First-principles data

Cd3ZnSe4 [P-43m] by HLE16 => computed widest gap near the Fermi level 1.952 eV, computed gap between filled and empty levels 1.952 eV
NbOBr3 [#113], neutral vacant Nb site (Va_Nb), periodic cell with 40 atoms by r2SCAN+D3(BJ) => computed widest gap near the Fermi level 0.922 eV, computed gap between filled and empty levels 0.922 eV
lithium manganese tin selenide Li2MnSnSe4 [#82] by DD-r2SCANH => computed widest gap near the Fermi level 2.854 eV, computed gap between filled and empty levels 2.854 eV, largest spin moment on one atom 4.517 μB [measured: Li2MnSnSe4 (orthorhombic): band gap 2.03 eV]
CdIn2SnAs4 [I-42m] by hybrid DFT (HSE06) => computed widest gap near the Fermi level 0.268 eV, computed gap between filled and empty levels 0.268 eV
gallium rhodium selenide Ga8RhSe7 [#12], near configuration by HSE06+D3(BJ) => computed widest gap near the Fermi level 0.209 eV, computed gap between filled and empty levels 0.000 eV
gallium aluminum antimonide Ga2AlSb3 [#25], neutral Al-on-Ga antisite (Al_Ga) (site 2 of 3), periodic cell with 24 atoms by hybrid DFT (HSE06) => computed widest gap near the Fermi level 1.064 eV, computed gap between filled and empty levels 1.064 eV
VCu3S3Te [#160], As dopant on a Te site (As_Te), substitution level 1/4 by TASK => computed widest gap near the Fermi level 0.942 eV, computed gap between filled and empty levels 0.000 eV
PdSe6Cl2 [P21/c] by hybrid DFT (HSE06) => computed widest gap near the Fermi level 1.921 eV, computed gap between filled and empty levels 1.921 eV
K2NaCrH6 [Fm-3m] by M05 => computed widest gap near the Fermi level 4.862 eV, computed gap between filled and empty levels 4.862 eV, largest spin moment on one atom 3.140 μB
LiBaP [P-6m2] by hybrid DFT (HSE06) => computed widest gap near the Fermi level 1.401 eV, computed gap between filled and empty levels 1.401 eV
Na2KPO3S [#8] by TASK => computed widest gap near the Fermi level 6.932 eV, computed gap between filled and empty levels 6.932 eV
cadmium zinc tin oxide Cd3ZnSn2O8 [#44] by hybrid DFT (HSE06) => computed widest gap near the Fermi level 2.016 eV, computed gap between filled and empty levels 2.016 eV